[r2SCAN on HSE06 geometries] monoclinic O2Zr, (Ga_Zr + La_Zr) complex, charge -1, spin 1/2, about C1 symmetry, nucleus: Zr with 7 O at 2.03 to 2.37 Å, 2.14 Å from the atom with the most spin (remark: this charge is never the stable one; the isotropic part lacks core polarization; in a test radical the isotropic part was over 25% off the all-electron value): b(⁹¹Zr) (axial hf coupling, A∥ = a + 2b) = -0.63 MHz
[PBE0-D3(BJ)//ωB97X-D3(BJ)] pre-reactive complex in the gas-phase oxidative addition of HBr to Rh(Me-amd)(CO) giving RhH(Me-amd)Br(CO), singlet; Me-amd: N,N'-dimethylacetamidinate (remark: not checked against measurements): relative enthalpy ΔH at 298 K (isolated reactants taken as zero) = -76.1 kJ/mol
[PBEsol ΔSCF on r2SCAN+rVV10 geometries] α-cristobalite SiO2(101) with 4.9 Si-H per nm², C atom (in C2H5O2; bonded to H, 2 O and C) of reacted acetic acid (turned into C2H5O2 (with H from the slab, on Si)), coverage 0.61 per nm² (remark: not checked against measurements; other products may be lower): C 1s core-electron binding energy shift (ΔCEBE) relative to C bound to 2 O and C in an isolated AcOH molecule = -1.68 eV
[r2SCAN meta-GGA] wurtzite AlN [P6_3mc], point defect Ir_Al, overall spin moment 3 μB when the defect charge is -1, 2 μB when it is -2 (remark: such energies were too low in their lab check): vertical PL energy, conduction band electron captured by the defect at q = -1 = 0.21 eV, vertical optical transition energy for electron ionization at q = -2 = 2.21 eV, vertical transition energy for radiative hole capture, initial charge state -2 = 2.70 eV, vertical photoionisation energy for hole release from charge state -1 = 4.70 eV
[r2SCAN meta-GGA] rocksalt-structured AlN with 4.17% of its cation sites taken by Ga and 4.17% by La, fully relaxed Al44Ga2La2N48 supercell, one special quasi-random structure (remark: not checked against measurements): lattice parameter a = 4.130 Å
[PBEsol + Kubo-Greenwood] cubic Cu [Fm-3m], randomly distributed substitutional Ge on Cu sites, 2.9 defects per 100 lattice sites, static lattice, directionally averaged: residual resistivity ρ0 = 7.4 μΩ·cm, ratio of residual resistivity ρ0 to defect content = 2.6 μΩ cm per % of sites
[r2SCAN meta-GGA] Y:HfO2 in the antipolar Pbca phase, 6.25 cation% Y, with compensating V_O on 1.56% of O sites, on a (001) polar-phase template at 0% epitaxial strain, in its own energetically favored orientation, one Hf30Y2O63 quasirandom configuration (remark: not checked against measurements): calculated band gap Eg (counting any defect levels) = 4.5 eV
[dielectric-dependent range-separated hybrid r2SCAN] substitutional V on the W site next to a vacancy of Se in a freestanding 2H-WSe2 monolayer (remark: a charge is only barely stable; such values missed their lab check): (+1/0) donor level above the valence band = 0.14 eV, (+1/0) donor level below the conduction band = 2.44 eV, (+1/0) charge transition level relative to the vacuum level = -5.63 eV
[r2SCAN on HSE06 geometries] sapphire (Al2O3), (N_O + Zr_Al) complex, charge -1, spin 1/2, about C1 symmetry, nucleus: Al with 6 O at 1.81 to 1.99 Å, 3.58 Å from the atom with the most spin: ²⁷Al quadrupolar coupling constant = -4.27 MHz, Voronoi spin population of the atom = 0.003 electrons
[RPBE//rev-vdW-DF2] (CH3)2NNH2* dissociation to CH3N(CH2)NH2* + H* on CH2CHCH2/Ir(111) with 2.9 CH2CHCH2 species/nm², lateral cell area: 1.03 nm² (remark: the layer rearranges into a higher form than its reference, and a lower one may exist): change in apparent activation energy relative to the clean surface, both measured from the gas phase = 1.32 eV
[optB88-vdW//rev-vdW-DF2] AlI3 adsorbed on Al-terminated θ-CuAl2(001) precovered with 2.2 dmap per nm², 1.83 nm² cell, dmap: 1-dimethylamino-2-propoxide (remark: the same calculation in rev-vdW-DF2 missed its lab check on clean surfaces; the surface itself rearranges; an adsorbed state may be short-lived; the clean surface's cell may differ in width): ΔE_ads relative to the clean surface (positive = weaker adsorption) = -0.02 eV
[PBE0-D3(BJ)/SMD//B3LYP-D4 with 12 explicit outer waters] acid dissociation [Cd(C2H8N2)(H2O)4]²⁺ ⇌ [Cd(C2H8N2)(OH)(H2O)3]⁺ + H⁺ in water, ligand, in any protonation state: ethylenediamine (remark: the same calculation in ωB97M-V/SMD missed its lab check; the method's mean absolute error on like measurements is 2.2 log units): negative base-10 logarithm of the acid dissociation constant at 25 °C = 7.1
[DD-PBE0 on HSE06 geometries] polar orthorhombic HfO2 [Pca2_1], (La_Hf + Ta_Hf) complex, charge -3, spin 1/2, about C1 symmetry, nucleus: Hf with 7 O at 2.07 to 2.50 Å, 3.05 Å from the atom with the most spin (remark: the electron may be partly the host's own): Voronoi spin population of the atom = 0.099 electrons
[G0W0@ωB97X-D3(BJ)//ωB97X-D3(BJ)] gaseous Nb(tBu)Cl4, name: (tert-butyl)tetrachloroniobium (remark: not checked against measurements): ionization energy of occupied level 19, counted from the highest, degenerate levels grouped = 25.7 eV
[transition-state theory on HSE06-D3(BJ)//r2SCAN+rVV10 with a ωB97M-V cluster correction] slab of Ge(110) whose top-layer atoms are each capped with one H, etch step (*Ge)(*GeH)2GeI + HI(g) → (*GeH)2GeI2 + *GeH (HI breaking the Ge-Ge back bond), 1.36 nm² slab model (remark: r2SCAN+rVV10 missed its lab check on barriers; other bonds change too): log₁₀ of the barrier-crossing rate (s⁻¹ per free site) from the gas phase at 25 °C and 1 Torr = -30.2, log₁₀ of the barrier-crossing rate (s⁻¹ per free site) from the gas phase at 250 °C and 1 Torr = -15.8, log₁₀ of the barrier-crossing rate (s⁻¹ per free site) from the gas phase at 600 °C and 1 Torr = -8.0, log₁₀ of the surface reaction rate constant k (s⁻¹) from the adsorbed state at 25 °C = -24.4, log₁₀ of the surface reaction rate constant k (s⁻¹) from the adsorbed state at 250 °C = -8.6, log₁₀ of the surface reaction rate constant k (s⁻¹) from the adsorbed state at 600 °C = -0.2
[r2SCAN+rVV10] pristine Mo(110) slab, band of the bend of CH bonded to two C and N (the higher in wavenumber of 2 such; 2 modes per cell) at the reacting site after the step SiH3(NiPr2) → SiH3* + NiPr2*, A_cell = 1.1 nm² (remark: the product may have lower forms): fraction of the band's vibrational character from the assigned motion = 78 %
[PBEsol ΔSCF on r2SCAN+rVV10 geometries] pristine tungsten (110) substrate, B atom (in BCl2; bonded to 2 Cl, and to 3 W of the surface) of the adsorbed product of the step BCl3 → BCl2* + Cl*, adsorption density 0.88 nm⁻² (remark: not checked against measurements; the product may have lower forms): XPS chemical shift of B 1s vs. B bonded to 3 Cl in BCl3(g) (adsorbate-free surface work function added) = -5.01 eV
[DD-RSH-CAM] Al7BN8 [Cm], interstitial Ru, an ordered alloy (remark: a lower state may be missing; less sure for a partly filled d or f shell; this method missed its lab check): (0/-1) acceptor level above the valence band = 4.06 eV, (0/-1) acceptor level below the conduction band = 1.83 eV
[a mean-field microkinetic model on rev-vdW-DF2 (worse than guessing on published processes)] Rh growth on Rh(100) by thermal ALD, half-cycle A: Rh(acac)(CO)2, half-cycle B: O3, doses: 10 Pa for 2 s then 100 Pa for 10 s, with 5 s purges, acac: acetylacetonate (remark: this model missed its lab check; the model has no sink for the precursor's carbon, so any that stays limits growth; saturation is unsure, as dense layers rebuild the surface; the precursor may go on decomposing, so the real window may end far lower; the film may be impure; near this end, the cycles swing, perhaps falsely, and their mean is taken): lower bound of the atomic layer deposition temperature window, scanned over 50–400 °C = 100 °C
[r2SCAN+rVV10] amorphous Si2N2O network, reaction Si-N + H2S → Si-SH + H-N of one molecule with one Si-N bond, at one 1.69 Å bond picked as typical, with the attacked Si bonded to 3 N and 1 O, and the leaving N to 3 Si at angles of 121° and 139° to the bond, at the transition state (remark: a learned potential made the glass; other bonds change too; the attacked bond doesn't fully break): Bader effective charge of the Si being attacked = 3.05 e, QTAIM charge of the leaving N atom = -2.21 e, Bader charge on the S atom of the molecule = -0.58 e, AIM charge on the hydrogen atom being transferred = 0.32 e
[TASK] oxygen interstitial (O_i) in the vicinity of the monolayer MoS2/a-Al2O3 interface, d = 2.1 Å from interface 1 (a-Al2O3 side), Al_1O_1 neighbour shell at q = +2, Al_2H_1 at q = -2 (remark: one site in one model; one charge is only metastable; the glass itself may hold the carrier; its depth differs with its charge; the same calculation in HSE06 missed its lab check): ε(+1/0) − E_VBM (monolayer MoS2) = -0.72 eV
[HSE06 hybrid DFT] zinc-blende GeSi, point defect Ni_Si, ordered alloy, charge state -1, S = 1/2, approximately Cs symmetry (remark: not the lowest state that a search found; not HSE06's ground state): total net spin on germanium atoms = 0.04 electrons, total net spin on nickel atoms = 0.89 electrons, total net spin on silicon atoms = 0.07 electrons
[ωB97M-V/SMD//B3LYP-D4] second intermediate in the aqueous cleavage of the Si-N bond of Si(NHSiH3)(NH2)2-NHSiH3 (a cluster model of silicon nitride) by two HF, 3 further explicit waters, etchant at 1 mol/L, its parts already together, associative path; at this point: adduct: WBI of the Si–N bond to the leaving group = 0.80, IAO charge on the central Si atom = 1.78 e, IAO-derived partial atomic charge on the N being displaced = -1.17 e, Si–F Wiberg index for the newly created bond = 0.46
[RPBE ΔSCF on r2SCAN+rVV10 geometries] pristine cobalt (0001) substrate, Cl atom (bonded to 3 Co of the surface) of the adsorbed product of the step AlCl3 → AlCl2* + Cl*, adsorption density 1.19 nm⁻² (remark: its lab check passed, but had no case like this; the product may have lower forms): EB(Cl 2p3/2) (EF = 0, calibrated to one experimental line) = 198.69 eV